DFT results

Formula & Theory & Valence band lineup (ScCl$_3$ measured from Si) [eV] & Conduction band lineup (ScCl$_3$ measured from Si) [eV] \\
\hline
R-3 ScCl3(0001) on Fd-3m Si(111) & r2SCAN+rVV10 with HSE06 band edges & -2.62 & 1.41 \\